Calculated properties

| formula | symmetry | system | method | remark | result |
|---|---|---|---|---|---|
| a-InGaZnO (In:Ga:Zn = 2:1:1) | - | O atom (bonded to 4 In; 3.50 Å from the defect) at an O vacancy (charge 0; the missing O was bonded to 1 In and 2 Ga; nearest metals Ga at 1.1 Å, Ga at 1.7 Å, In at 2.6 Å, In at 3.0 Å and Zn at 3.3 Å) | LAK on r2SCAN geometries | such values missed their lab check; a learned potential made the glass; the sign means little, as η is near 1 | ¹⁷O quadrupolar coupling constant C_Q -1.85 MHz |
| amorphous Ga-Zn-O with Ga:Zn = 1:1 | - | O atom (bonded to 2 Ga and 2 Zn; 3.71 Å from the defect) at an O vacancy holding two H (charge +2; as one H on metal and a hydroxyl; the missing O was bonded to 2 Ga and 1 Zn; nearest metals Zn at 1.7 Å, Ga at 1.8 Å, Ga at 3.0 Å, Ga at 3.1 Å and Ga at 3.6 Å) | r²SCAN | not checked against measurements; a learned potential made the glass; includes a lasting rearrangement of the glass; without the cell's charged background, about 0.2 eV higher per unit of positive charge; with the core hole its sign may differ | O 1s binding energy shift in the initial-state approximation, relative to the O mean in the pristine film 0.66 eV; defect-induced initial-state shift in the O 1s binding energy of the same atom 0.23 eV |
| hydroxylated monoclinic ZrO2(-111), with 4.5 bridging OH per nm² | - | reaction O-H* + AlMe2(OiPr) → O-AlMe(OiPr)* + CH4 (first ligand exchange), lateral cell size 1.33 nm² | r2SCAN+rVV10 | this method missed its lab check on barriers | ΔE‡ relative to the adsorbed reactants 0.65 eV; relative energy of the TS (separated reactants = 0) -2.56 eV; reverse barrier height measured from the adsorbed product state 1.64 eV |
| bare β-Ga2O3(010) | - | N atom (in C4H12NSi; bonded to 2 C and Si, and to Ga of the surface) of reacted SiMe2(NMe2)2 (split into C4H12NSi (on Ga and O) and C2H6N (on Ga)), coverage 0.73 per nm² | HSE06 ΔSCF on r2SCAN+rVV10 geometries | its lab check passed, but had no case like this; the surface is metastable, as it has a lower form; other products may be lower | BE(N 1s) relative to E_vac of the surface prior to adsorption (single-line experimental calibration) 405.50 eV |
| amorphous Ga-Zn-O with Ga:Zn = 1:2 | - | Zn atom (bonded to 4 O; 3.61 Å from the defect) at an O vacancy (charge 0; the missing O was bonded to 2 Ga and 1 Zn; nearest metals Zn at 1.5 Å, Ga at 1.9 Å, Ga at 2.4 Å, Ga at 2.9 Å and Zn at 3.2 Å) | r²SCAN | such values missed their lab check; a learned potential made the glass; includes a lasting rearrangement of the glass | ⁶⁷Zn quadrupolar coupling constant C_Q 22.3 MHz; EFG asymmetry parameter η 0.16 |
| reaction Hf(HN(CH3)2)Cp(NH)* → HfCp(NH)* + HN(CH3)2* on Hf/N-terminated HfN(100) | - | - | optB88-vdW//rev-vdW-DF2 | the same calculation in rev-vdW-DF2 missed its lab check | activation energy from the adsorbed reactant 0.12 eV |
| interstitial H near the interface of nitrided SiO2 on Si0.75Ge0.25(110) strained to Si | - | 5.1 Å into the amorphous SiO2 from interface 2, bonded to 1 O at charge +1, bonded to 1 Si at charge -1 | HSE | one site in one model; its depth differs with its charge; this method missed its lab check; includes rebonding | offset ΔQ of the potential energy minima in the configuration coordinate diagram, +1/-1 8.6 amu^½ Å |
| amorphous SiO2 with 4.1 × 10¹⁴ OH groups/cm² | - | reaction O-H* + O-Ti(OEt)3* → (O)2Ti(OEt)2* + EtOH (later ligand exchange; following O-H* + Ti(OEt)4 → O-Ti(OEt)3* + EtOH; the grafted Ti is bonded to one O of the surface), lateral cell size 1.45 nm² | HSE06-D3(BJ)//r2SCAN+rVV10 with a CCSD(T) cluster correction | not checked against measurements; may be largely strain; one patch of a glass that a learned potential made | E(separated products) − E(initial state) 1.16 eV; energy of reaction to the adsorbed products, without desorption 0.10 eV; volatile by-product desorption energy 1.06 eV |
| Mg-doped orthorhombic Pbcn Hf0.75Zr0.25O2 with 3.12% of cation sites doped and charge-compensating O vacancies on 1.56% of O sites | - | 0 GPa, Hf23Zr8MgO63 quasirandom supercell, single configuration | r2SCAN+rVV10 | - | mean Bader charge on Mg atoms 1.76 e; mean Bader charge on Hf atoms 2.73 e; mean Bader charge on Zr atoms 2.69 e; mean Bader charge on O atoms -1.37 e |
| non-crystalline Al2O3 layer over a non-crystalline SiO2 underlayer | - | Al atom (bonded to 3 O at 1.79 to 1.89 Å and 1 Al at 2.73 Å; 1.5 Å from the defect's centre; 2.1 Å into the amorphous Al2O3 from the interface) at an O vacancy (charge 0; 2.6 Å into the amorphous Al2O3 from the interface) in a stack | r2SCAN ΔSCF on HSE06 geometries | atoms' shifts narrowly missed their lab check; one small model of the interface; the frozen core made Al's shifts 12% off in test molecules | aluminum 2p binding energy minus its average over the interior of the amorphous Al2O3 lacking the defect -0.97 eV |
| 4H-SiC | - | C vacancy paired with Si-site vanadium, 4H polytype, charge +1, spin 1, on the hexagonal site of C and the hexagonal site of Si, about C3v symmetry, nucleus: Si with 4 C at 1.88 to 1.91 Å, 5.23 Å from the atom with the most spin, mean of 6 alike | r2SCAN on HSE06 geometries | - | net spin within the atom's Voronoi cell 0.005 electrons |
| α-Al2O3 | R-3c, rhombohedral | Al vacancy paired with Al-site Hf (V_Al–Hf_Al), charge -3, spin 1/2, about C1 symmetry, nucleus: Al with 6 O at 1.85 to 2.01 Å, 3.62 Å from the atom with the most spin | DD-PBE0 on HSE06 geometries | - | ²⁷Al quadrupolar coupling constant -5.85 MHz; net spin within the atom's Voronoi cell 0.005 electrons |
| MoCp(CO)2(NO) adsorbed on Mo(110) precovered with 9.1 CO per nm² | - | lateral cell area: 1.75 nm² | optB88-vdW//rev-vdW-DF2 | the same calculation in rev-vdW-DF2 missed its lab check on clean surfaces; an adsorbed state may be short-lived | adsorption energy, with more negative values meaning stronger binding -4.95 eV |
| the reaction AlH3* → AlH2* + H* on Pt(111) | - | - | RPBE//rev-vdW-DF2 | this method puts whole depositions too far uphill; a bond is so stretched that an adsorbate may be little more than its pieces | reaction energy at infinite separation of the adsorbed species -0.30 eV |
| a single Pt adatom at an A step (with a square microfacet) of Ag(111) | - | - | r2SCAN+rVV10 | the adatom is metastable, as it's lower once it enters or rearranges the surface | nearest-neighbor Ag distance at the step foot 2.65 angstrom; Bader net atomic charge at the bottom of the step -0.48 e; magnitude of the Hirshfeld-partitioned spin moment at the step foot 0.00 μ_B |
| GaN | - | Ga-site Sc paired with Ga-site Be (Sc_Ga–Be_Ga), charge -1, atom: Be with 4 N at 1.79 to 1.88 Å, part of the defect | HSE06 ΔSCF on r2SCAN geometries | such values missed their lab check, which had only other elements | Be 1s BE shift referenced to the beryllium-on-gallium defect with charge -1 -0.02 eV |
| pristine Pd(111) | - | ordered monolayer of the thiol C12H26S (R-SH → RS* + ½ H2, R = dodecyl), 2-molecule cell, 4.36 molecules/nm² | optB88-vdW on rev-vdW-DF2 geometries | not checked against measurements; r2SCAN+rVV10's magnetism here may be an artefact | ΔE_rxn per molecule (vs uncoated surface + gas, negative if favourable) -2.88 eV |
| tetragonal P42/nmc HfO2 with La and W substituting 6.25% and 3.12% of the cations, respectively | - | 0 GPa, Hf29La2WO64 quasirandom supercell, single configuration | r2SCAN+rVV10 | not checked against measurements; the tetragonal cell is distorted, and is tetragonal only on average | mean electronic dielectric constant 4.78 |
| TiN(111) slab with a full monolayer of NH at the lattice sites of the next N layer | - | band of the antisymmetric Ti-N stretch of N bonded to Mo and three Ti (mixed with the antisymmetric Ti-N stretch of NH bonded to three Ti; Mo-Cl stretch of Cl bonded to Mo; one mode per cell) at the reacting site after the step N-H* + MoO2Cl2 → N-MoO2Cl* + HCl, A_cell = 0.9 nm² | r2SCAN+rVV10 | such values missed their lab check in r2SCAN+rVV10; an idealized termination; the product may have lower forms; less sure, as it couples to atoms that were held | wave number (harmonic) 408 cm-1; harmonic frequency ω of the deuterated analog (D for H) 400 cm-1 |
| MoP | P-6m2 | In migration by the vacancy mechanism, on Mo's site, paired with a vacancy of Mo | r²SCAN | this method missed its lab check; a structure wasn't relaxed in its final electronic state; a saddle isn't fully relaxed | activation energy for diffusion with a frozen-in vacancy concentration 3.53 eV |
| otherwise H-covered Si(110) | - | band of the bend of H bonded to two Si (one mode per cell) at the reacting site after the step SiH2CH3* → SiH* + CH4(g) (at two bonded surface atoms (Si-SiH2CH3 and Si-H)), 1.3 nm² cell | GGA-PBEsol | not checked against measurements; the product may have lower forms | infrared band strength per cell for out-of-plane polarisation 1.6 km/mol |
| c-BP | - | P-site H (H_P), q = -1, S = 1/2, H relaxed off-site, no electron-phonon scattering, defect density 1e20 cm⁻³ | PBEsol (partly with r2SCAN force constants) + T-matrix and Boltzmann transport | the same calculation in r2SCAN missed its lab check on dopants that give free carriers; leaves out scattering by the defect's spin or reorientation; from a small supercell, whose images affect the defect strongly | reduction in lattice thermal conductivity at 300 K 76 %; Δ(1/κ) at 300 K 6.2 m K/kW |
| vacancy on the Si site near the interface of the ZrO2/SiO2 layers on Si(001) | - | in Si, 7.2 Å from interface 1 (upper Si(001) face in contact with SiO2), site coordinated by 4 Si | HSE | one site in one model; shallow levels aren't counted; a nearby site is lower; a lower state of another sort isn't counted; the defect moves or rebonds away from this site | stable defect charge at E_F − E_V = 0, with E_V that of Si 1 e; stable defect charge at the n-type limit of the Si gap (E_F = E_CBM) -2 e |
| GaAs | - | Ga-site Na (Na_Ga), charge -1, spin 1/2, about C3v symmetry, nucleus: As with 4 Ga at 2.45 to 2.46 Å, 3.59 Å from the atom with the most spin, mean of 3 alike | HSE | the isotropic part lacks core polarization; in a test radical the isotropic part was over 25% off the all-electron value | principal HFCC A(⁷⁵As), smallest in magnitude 12.8 MHz; ⁷⁵As A-tensor principal value (second largest in magnitude) 14.5 MHz; largest-magnitude principal value of the ⁷⁵As hyperfine tensor 70.2 MHz |
| Y3Al5O12 garnet | - | Y-site Gd (Gd_Y), μ_i = μ_i(pure element) for every species | r2SCAN with HSE06 band edges | the guest's 4f shell is frozen; not checked against measurements | energy of defect formation with the Fermi level at the gap centre 0.29 eV; equilibrium charge state for a mid-gap Fermi level 0.00 e |
| diffusion of Ta along the Σ9 (221)[1-10] symmetric tilt grain boundary of fcc Rh | - | - | RPBE | the same calculation in r2SCAN missed its lab check | activation enthalpy of diffusion in the [1-10] direction, including any defect formation enthalpy 2.45 eV; activation enthalpy of diffusion in the [11-4] direction, including any defect formation enthalpy 2.48 eV; minimum activation energy over directions, referenced to bulk diffusion -1.00 eV; difference between grain-boundary and bulk activation energies plus segregation energy (lowest-barrier direction) -1.19 eV |
| a regular Si-Si bond with added 2 H near the interface of SiO2 on Si0.5Ge0.5(001) strained to Si | - | 1.6 Å into the Si0.5Ge0.5 from interface 1 | HSE | one site in one model; the passivant doesn't stay bonded at the defect; the defect moves or rebonds away from this site; its rebonding leaves an atom further out short of a bond; its depth differs with its charge; this method missed its lab check | isotropic Si-29 hyperfine coupling constant of the atom with the largest spin density, charge state +1 -232.1 MHz |
| Ge-doped (10-13)[1-210] symmetric tilt GB in hcp Ru | - | substitutional at the most open Ru site, one solute per 0.67 nm² | r²SCAN | this method missed its lab check | solute binding energy relative to a substitutional site in bulk Ru, negative if bound -0.34 eV |
| β-Si3N4(0001) with 6.0 NH2 and 6.0 NH per nm² | - | reaction N-WCl4* + N2H4 → N-WCl3(NHNH2)* + HCl (co-reactant's ligand exchange; following N-H* + WCl5 → N-WCl4* + HCl; the grafted W is bonded to one N of the surface; one surface proton has also moved), 1.50 nm² cell | ωB97M-V//r2SCAN+rVV10 | not checked against measurements | adsorption energy of the reactant before it reacts (negative values mean binding) -1.09 eV; reaction energy ΔE, separated reactants → separated products 0.57 eV; E_rxn at the most stable site found (separated products vs. separated reactants) 0.45 eV; ΔE_rxn from the separated reactants to the adsorbed products, prior to desorption 0.19 eV; energy of desorption of the gaseous product 0.37 eV |
| gas-phase ligand-exchange reaction HfF4 + SnCl4 → HfClF3 + SnCl3F | - | - | PW6B95-D3(BJ)//ωB97X-D3(BJ) | not checked against measurements | enthalpy change at 298 K from the separated reactants to the singlet activated complex of step 1 of 2 -10.0 kJ/mol |
| hafnium diffusion along the Σ5 (210)[001] symmetric tilt grain boundary in fcc iridium | - | - | GGA-PBEsol | the same calculation in r2SCAN missed its lab check; may depend on the cell's width | minimum activation energy over directions, referenced to bulk diffusion -1.25 eV; difference between grain-boundary and bulk activation energies plus segregation energy (lowest-barrier direction) -2.13 eV |
| the aqueous cleavage of the Si-O bond of SiF3-OSiH3 (a cluster model of SiO2) by water | - | no further explicit waters, etchant at 1 mol/L, associative path | DLPNO-CCSD(T)/CBS//B3LYP-D4 plus ωB97M-V/SMD solvation | this method missed its lab check | Δ‡G at 25 °C (greatest increase from the reactants or any preceding local minimum) 124.2 kJ/mol; common logarithm of the transition-state theory (TST) rate per bond per second in pure water at 25 °C -9.0 |